Simulation summary

## amorphous InGaZnO₄ with a low mass density of 5.24 g cm⁻³, O atom (bonded to 1 In, 1 Ga and 1 Zn; 3.31 Å from the defect) at interstitial H (charge +1; as a hydroxyl; nearest metals Zn at 2.4 Å, In at 2.6 Å, In at 2.9 Å, In at 3.1 Å and Ga at 3.2 Å)
r2SCAN meta-GGA results
remark: such values missed their lab check; a learned potential made the glass
oxygen-17 quadrupolar coupling C_Q: 5.02 MHz
quadrupole asymmetry parameter η: 0.25